Computed values

Formula; Symmetry; Theory; Refractive index at 589 nm (along b); Refractive index at 589 nm (at 8° from c); Refractive index at 589 nm (nearly perpendicular to the bc plane)
AgBaSbSe3; C2/c; r2SCAN+rVV10 shifted to the HSE06 gap; 3.16; 3.24; 3.57